{"compound": "short-circuited CoSi₂(111)/GaN(0001)/CoSi₂(111) capacitor with a wurtzite film and Si-terminated electrodes", "system": "8 cation planes thick, fluorite-type CoSi2 strained to fit the film, abrupt single-domain model", "method": "r2SCAN+rVV10", "remark": "not checked against measurements", "average out-of-plane polar displacement of cations relative to anions in the bulk [angstrom]": 0.64}
{"compound": "slab of Pca2_1 Hf₀.₅Zr₀.₅O₂(111) in contact on both sides with the (111) surface of short-circuited chromium electrodes", "system": "6 cation planes thick, ordered alloy, bcc Cr strained to fit the film, abrupt single-domain model, polarization counted from cubic fluorite", "method": "r2SCAN+rVV10", "remark": "not checked against measurements", "average out-of-plane polar displacement of cations relative to anions in the bulk [angstrom]": 0.17}
{"compound": "wurtzite-structured AlN(0001) thin film with nitrogen-terminated MoN(0001) top and bottom electrodes shorted together", "system": "8 cation planes thick, NiAs-type MoN strained to fit the film, abrupt single-domain model", "method": "r2SCAN+rVV10", "remark": "not checked against measurements", "average out-of-plane polar displacement of cations relative to anions in the bulk [angstrom]": 0.59}
{"compound": "short-circuited Mo(110)/ZrO₂(001)/Mo(110) capacitor with a polar Pca2_1 film", "system": "4 cation planes thick, bcc Mo strained to fit the film, abrupt single-domain model, polarization counted from cubic fluorite, polarity named as it started", "method": "r2SCAN+rVV10", "remark": "not checked against measurements", "average out-of-plane polar displacement of cations relative to anions in the bulk [angstrom]": 0.29}
{"compound": "MFM capacitor at V = 0 (film: Pca21 HfO₂ (001), both electrodes: NbN (111) with N termination)", "system": "8 cation planes thick, rock-salt NbN strained to fit the film, abrupt single-domain model, polarization counted from cubic fluorite", "method": "r2SCAN+rVV10", "remark": "not checked against measurements", "average out-of-plane polar displacement of cations relative to anions in the bulk [angstrom]": 0.29}
{"compound": "short-circuited TiN(111)/GaN(0001)/TiN(111) capacitor with a wurtzite film and Ti-terminated electrodes", "system": "8 cation planes thick, rock-salt TiN strained to fit the film, abrupt single-domain model", "method": "r2SCAN+rVV10", "remark": "not checked against measurements", "average out-of-plane polar displacement of cations relative to anions in the bulk [angstrom]": 0.64}
{"compound": "short-circuited Ta(111)/wurtzite AlN(0001)/Ta(111) capacitor", "system": "8 cation planes thick, bcc Ta strained to fit the film, abrupt single-domain model", "method": "r2SCAN+rVV10", "remark": "not checked against measurements", "average out-of-plane polar displacement of cations relative to anions in the bulk [angstrom]": 0.59}
{"compound": "short-circuited Mo(110)/wurtzite Al₀.₇₅Sc₀.₂₅N(0001)/Mo(110) capacitor", "system": "8 cation planes thick, ordered alloy with zigzag chains of the rarer cation, bcc Mo strained to fit the film, abrupt single-domain model", "method": "r2SCAN+rVV10", "remark": "not checked against measurements", "average out-of-plane polar displacement of cations relative to anions in the bulk [angstrom]": 0.55}